Crystal & Space group & System & Theory & Remark & ²⁷Al quadrupolar coupling constant [MHz] & Local spin population from Voronoi analysis [electrons] \\
\hline
AlN & - & Si_Al-V_Al, charge +1, spin 3/2, about C1 symmetry, nucleus: Al with 4 N at 1.87 to 1.89 Å, 4.64 Å from the atom with the most spin & DD-PBE0 on HSE06 geometries & the ground state is unsure & 3.63 & 0.000 \\
α-Al2O3 & R-3c & Ga on Al's site next to La on Al's site, charge +1, spin 1/2, about C1 symmetry, nucleus: Al with 6 O at 1.79 to 2.04 Å, 2.0 Å from the atom with the most spin & r²SCAN on HSE06 geometries & - & 5.26 & -0.006 \\